Calculated properties

Calculations on cubic AlMo<sub>2</sub>Ti (110) (F-43m, cubic) (film 11.0 angstroms in thickness) with PBEsol yield a theoretical bandgap energy of 0.00 eV. Calculations on substitutional arsenic on the sulfur site (site 2 of 2) in monoclinic Zn<sub>3</sub>Cd<sub>3</sub>S<sub>2</sub>Se<sub>4</sub> (Cm, monoclinic) (on 1 of 6 sublattice sites) with HSE06 (remark: doubtful: the run may have ended in a false, metastable or unconverged electronic or spin state) yield a theoretical largest energy gap near the Fermi level of 1.323 eV, a theoretical gap between the highest occupied and lowest unoccupied levels of 0.000 eV and a largest local spin magnetic moment μ<sub>spin</sub> of 0.268 μ_B. With PBEsol, we obtain for a neutral vacant carbon site (site 1 of 5) in rhombohedral MoZr<sub>2</sub>Hf<sub>2</sub>C<sub>5</sub> (R3m, rhombohedral) (30-atom supercell, elemental reference states) a ΔE<sub>f</sub> of 0.94 eV. Calculations on monoclinic HfY<sub>5</sub>N<sub>6</sub> (C2/m, monoclinic) with PBEsol yield a theoretical bandgap energy of 0.00 eV. Calculations on hexagonal Ti<sub>4</sub>SiC<sub>2</sub>S (11-20) (P-6m2, hexagonal) (film 6.2 angstroms in thickness) with PBEsol yield a surface formation energy of 2.58 J/m^2. Calculations on tetragonal ordered Cs<sub>0.2</sub>Rb<sub>0.8</sub>Br (001) (I4/mmm, tetragonal) (film 17.3 angstroms in thickness) with r2SCAN yield an electron affinity of 1.18 eV. Calculations on a two-dimensional crystal of monoclinic GaIn<sub>3</sub>TeSe<sub>3</sub> (Pm, monoclinic) (1-layer-thick film) with r2SCAN+rVV10 (remark: doubtful) yield a valence band maximum below the vacuum level of 5.89 eV. Calculations on monoclinic Hf<sub>2</sub>Sc<sub>2</sub>N<sub>3</sub> (110) (C2/m, monoclinic) (film 9.1 angstroms in thickness) with r2SCAN yield an E<sub>vac</sub> − E<sub>F</sub> of 3.58 eV. With PBEsol, we obtain for tetragonal Pb<sub>2</sub>Pt<sub>5</sub>Hf (I4/mmm, tetragonal) a theoretical bandgap energy of 0.00 eV. With r2SCAN, we obtain for substitutional phosphorus on the germanium site (site 2 of 5) in triclinic Sn<sub>2</sub>Ge<sub>5</sub> (P-1, triclinic) (on 1 of 20 sublattice sites) an electronic density of states near the Fermi level (within about 0.4 eV) of 0.140 states/eV per atom. With r2SCAN, we obtain for substitutional molybdenum on the strontium site in tetragonal TiSrO<sub>3</sub> (I4/mcm, tetragonal) (on 1 of 8 sublattice sites) (remark: doubtful: the moment doesn't fit the electron count, so bands are partly filled on this k-mesh) a total spin moment m<sub>s</sub> of the cell of 3.876 μ_B and a largest local spin magnetic moment μ<sub>spin</sub> of 2.043 μ_B. With r2SCAN, we obtain for tetragonal Zn<sub>2</sub>Fe (110) (I4/mmm, tetragonal) (film 7.3 angstroms in thickness) an electronic density of states near the Fermi level (within about 0.2 eV) of 0.503 states/eV per atom and a largest local spin magnetic moment μ<sub>spin</sub> of 2.913 μ_B. Calculations on substitutional barium on the strontium site in orthorhombic Sn<sub>4</sub>Zn<sub>3</sub>CaSr<sub>2</sub> (C222, orthorhombic) (on 1 of 6 sublattice sites) with r2SCAN yield an a of 6.693 Å, a lattice parameter b of 6.700 Å, a cell length c of 12.02 Å, an average distance from the impurity site to the 16 nearest atoms of 3.728 Å and a ΔV/V (per-atom volumes) of 0.843 %. With PBEsol+D3(BJ), we obtain for a neutral vacant aluminum site (site 2 of 3) in trigonal ordered Ga<sub>0.5</sub>Al<sub>0.5</sub>As (P3m1, trigonal) (48-atom supercell, elemental reference states) (remark: doubtful: it includes the strain energy of another functional's geometry) a ΔE<sub>f</sub> of 3.90 eV. Calculations on hexagonal Ti<sub>6</sub>CSb<sub>2</sub> (P-62m, hexagonal) with HSE06 yield an electronic density of states near the Fermi level (within about 0.4 eV) of 0.581 states/eV per atom. With r2SCAN+SOC, we obtain for orthorhombic WTaN<sub>2</sub> (Cmc2<sub>1</sub>, orthorhombic) (remark: doubtful: it includes the strain energy of another functional's geometry) a formation energy per atom of -0.74 eV atom⁻¹. With HSE06, we obtain for substitutional gallium on the germanium site in tetragonal SnGe<sub>2</sub>As<sub>4</sub> (P-42m, tetragonal) (on 1 of 8 sublattice sites) (remark: doubtful: it includes the strain energy of another functional's geometry) a substitution energy of 0.07 eV. Calculations on tetragonal ordered AgCl<sub>0.5</sub>Br<sub>0.5</sub> (I-42d, tetragonal) with HSE06 yield a theoretical bandgap energy of 2.33 eV. With HSE12s, we obtain for trigonal Sn<sub>3</sub>Cu<sub>2</sub>Au (10-10) (P-3m1, trigonal) (film 7.3 angstroms in thickness) a theoretical bandgap energy of 0.00 eV. Calculations on orthorhombic Ru<sub>3</sub>TiP<sub>2</sub> (110) (Pmc2<sub>1</sub>, orthorhombic) (film 9.8 angstroms in thickness) with r2SCAN+D3(BJ)-ATM yield a surface formation energy of 2.57 J/m^2. With r2SCAN, we obtain for orthorhombic ZrLi<sub>2</sub>K<sub>2</sub>Te<sub>4</sub> (C222, orthorhombic) an a of 6.580 Å, a lattice parameter b of 14.55 Å and a cell length c of 6.567 Å. Calculations on substitutional cadmium on the zinc site in tetragonal GaZn<sub>2</sub>LiS<sub>4</sub> (I-42m, tetragonal) (on 1 of 8 sublattice sites) with HSE06 (remark: doubtful: it includes the strain energy of another functional's geometry) yield a substitution energy of 0.46 eV. Calculations on substitutional tin on the chromium site in L12 Pt<sub>3</sub>Cr (Pm-3m, cubic) (on 1 of 8 sublattice sites) with r2SCAN (remark: doubtful) yield a total spin moment m<sub>s</sub> of the cell of 21.81 μ_B. With HSE06, we obtain for a neutral C vacancy (next to 6 Ti) in Ti2MoC2Si (P63mc) (48-atom cell) an electronic density of states near the Fermi level (within about 0.4 eV) of 0.257 states/eV per atom. With optB88-vdW, we obtain for a neutral vacant hafnium site (site 6 of 6) in monoclinic TiHf<sub>6</sub>C<sub>5</sub>N<sub>2</sub> (Cm, monoclinic) (42-atom supercell) an electronic density of states near the Fermi level (within about 0.4 eV) of 0.183 states/eV per atom. With PBEsol, we obtain for trigonal MoTaAs<sub>2</sub> (P-3m1, trigonal) an electronic density of states near the Fermi level (within about 0.2 eV) of 0.416 states/eV per atom, an average v<sub>F</sub> of 4.647 10⁵ m/s, a G<sub>H</sub> of 121.5 GPa, an isotropic Young's modulus in the Voigt–Reuss–Hill (VRH) scheme of 301.3 GPa, an elastic constant C<sub>11</sub> of 276.9 GPa and an elastic constant C<sub>12</sub> of 105.5 GPa. With r2SCAN+rVV10, we obtain for the (001) surface of NiAu (P4/nmm) (13.9 Å film) a magnetic moment of 0.35 μB per atom. With BEEF-vdW, we obtain for hexagonal ScPo (P6<sub>3</sub>/mmc, hexagonal) an electronic density of states near the Fermi level (within about 0.2 eV) of 0.991 states/eV per atom. With LDA, we obtain for rhombohedral Ni<sub>4</sub>MgP<sub>2</sub> (11-20) (R-3m, rhombohedral) (film 7.5 angstroms in thickness) an E<sub>vac</sub> − E<sub>F</sub> of 4.52 eV. With r2SCAN+SOC, we obtain for substitutional calcium on the platinum site in tetragonal AlCuPt<sub>2</sub> (P4/mmm, tetragonal) (on 1 of 16 sublattice sites) an electronic density of states near the Fermi level (within about 0.4 eV) of 0.250 states/eV per atom. With PET-MAD-S 1.6 (machine-learned potential), we obtain for a neutral C vacancy (next to 4 Hf and 2 Zr) in HfZr4C5 (I4/mmm) (50-atom cell, from the pure elements) a ΔE<sub>f</sub> of 1.11 eV. With vdW-DF-cx, we obtain for tetragonal YLaCa<sub>2</sub> (110) (P4mm, tetragonal) (film 10.5 angstroms in thickness) an E<sub>vac</sub> − E<sub>F</sub> of 1.72 eV.